DFT results

| Crystal | System | Theory | Remark | Result |
|---|---|---|---|---|
| amorphous SiO2 with a surface OH density of 4.1 nm⁻² | band of the symmetric Si-C stretch of CH3 bonded to Si (mixed with the motion of the slab's own bonds; one mode per cell) at the reacting site after the step O-H* + SiMe3(NMe2) → O-SiMe2(NMe2)* + CH4, cell area 1.5 nm² | DFT-PBEsol | not checked against measurements; one small patch, and a learned potential made the glass; the product may have lower forms; less sure, as it couples to atoms that were held; rough, from few k-points | integrated IR absorption intensity per cell, summed over both in-plane polarisations 22 km/mol |
| otherwise H-covered Ge(001)-2×1 | band of the Ge-H stretch of GeH bonded to two Ge (one mode per cell) at the reacting site after the step GeH3* → GeH* + H2(g) (at the two atoms of one dimer (Ge-GeH3 and Ge-H)), 2.6 nm² cell | r²SCAN+rVV10 | not checked against measurements; this method's intensities are noisy on Si and Ge, and weak ones by twofold or more; the product may have lower forms | absolute IR intensity A per cell (E-field perpendicular to the surface) 13 km/mol |
| GaN(0001), with OH on three in four of the top Ga atoms and H2O on the rest | band of the torsion of OH2 bonded to Ga (the 2nd highest in wavenumber of 3 such; one mode per cell), 1.0 nm² cell | rev-vdW-DF2 | not checked against measurements; the slab has an unscreened polarization field | absolute IR intensity A per cell (E-field perpendicular to the surface) 0.0 km/mol |
| hydroxylated (-111)-oriented monoclinic HfO2 surface with 2.3 × 10¹⁴ terminal and 2.3 × 10¹⁴ bridging OH per cm² | band of the bend of OH bonded to two Hf (mixed with the skeletal bend at OH bonded to two Hf; symmetric Hf-O stretch of OH bonded to two Hf; the 5th highest in wavenumber of 5 such; 2 modes per cell) at the reacting site after the step O-H* + HfBr4 → O-HfBr3* + HBr, cell area 1.3 nm² | rev-vdW-DF2 | not checked against measurements; the product may have lower forms; less sure, as it couples to atoms that were held | absolute IR intensity A per cell (E-field perpendicular to the surface) 11 km/mol |
| H-terminated Si(110) (apart from the reaction site) | band of the bend of SiH bonded to three Si (8 modes per cell) at the reacting site after the step SiHCl3(g) → SiCl3* + H* (at two bonded surface atoms (bare Si and bare Si)), cell area 1.3 nm² | r²SCAN+rVV10 | not checked against measurements; this method's intensities are noisy on Si and Ge, and weak ones by twofold or more; the product may have lower forms | absolute IR intensity A per cell (E-field perpendicular to the surface) 5.2 km/mol |
| hydroxylated α-Al2O3(0001), with 5.1 terminal OH and 5.1 bridging OH per nm² | band of the antisymmetric Al-O stretch of OH bonded to three Al (mixed with the skeletal bend at OH bonded to three Al; bend of OH bonded to Al; 7 modes per cell), 1.4 nm² cell | DFT-PBEsol | not checked against measurements; rough, from few k-points | integrated IR absorption intensity per cell, summed over both in-plane polarisations 2100 km/mol |
| NH2/H-terminated AlN(10-10) (one NH2 on each surface Al, one H on each surface N) | band of the scissor of CH2 bonded to C and N (mixed with the antisymmetric deformation of CH3 bonded to C; antisymmetric deformation of CH3 bonded to N; 3 modes per cell) at the reacting site after the step N-H* + Hf(NEtMe)4 → N-Hf(NEtMe)3* + HNEtMe, cell area 0.9 nm² | DFT-PBEsol | not checked against measurements; the product may have lower forms | absolute IR intensity A per cell (E-field perpendicular to the surface) 2.4 km/mol |
| NH2/NH-terminated β-Si3N4(0001) (6.0 NH2 nm⁻², 6.0 NH nm⁻²) | band of the scissor of CH2 bonded to two C (one mode per cell) at the reacting site after the step N-H* + Si(nPr)Cl3 → N-Si(nPr)Cl2* + HCl, cell area 1.5 nm² | DFT-PBEsol | not checked against measurements; the product may have lower forms | absolute IR intensity A per cell (E-field perpendicular to the surface) 0.2 km/mol |
| clean Ru(0001) | band of the wag of CH2 bonded to C and S (mixed with the rock of CH3 bonded to C; one mode per cell) at the reacting site after the step EtSH → SEt* + H* (EtSH dissociates at a bond to H), cell area 1.0 nm² | rev-vdW-DF2 | not checked against measurements; the product may have lower forms | absolute IR intensity A per cell (E-field perpendicular to the surface) 11 km/mol |
| clean Si0.75Ge0.25(001)-2×1 | band of the scissor of SiH2 bonded to Si (mixed with the scissor of SiH2 bonded to two Si; one mode per cell) at the reacting site after the step Si2H6(g) → Si2H5* + H* (at the two atoms of one dimer (bare Si and bare Si)), cell area 2.4 nm² | rev-vdW-DF2 | not checked against measurements; the product may have lower forms | absolute IR intensity A per cell (E-field perpendicular to the surface) 1.9 km/mol |
| clean AlAs(110) | band of the symmetric C-H stretch of CH3 bonded to C (3 modes per cell) at the reacting site after the step AsH2C(CH3)3(g) → AsHC(CH3)3* + H* (at two bonded surface atoms (bare Al and bare As)), cell area 1.4 nm² | DFT-PBEsol | not checked against measurements; the product may have lower forms; rough, from few k-points | integrated IR absorption intensity per cell, summed over both in-plane polarisations 98 km/mol |
| 4H-SiC(0001) with each surface Si atom singly terminated by hydrogen | band of the Si-H stretch of SiH bonded to three C (4 modes per cell) at the reacting site before the step Si-H* + SiMe3(NMe2) → Si-SiMe3* + HNMe2, cell area 1.0 nm² | rev-vdW-DF2 | not checked against measurements | absolute IR intensity A per cell (E-field perpendicular to the surface) 59 km/mol |
| Si0.5Ge0.5(001)-(2×1) with all other surface sites capped by H | band of the antisymmetric deformation of SiH3 bonded to Si (4 modes per cell) at the reacting site after the step Si2H6(g) → SiH3* + SiH3* (at the two atoms of one dimer (bare Si and bare Si)), cell area 2.5 nm² | DFT-PBEsol | not checked against measurements; the product may have lower forms; rough, from few k-points | integrated IR absorption intensity per cell, summed over both in-plane polarisations 250 km/mol |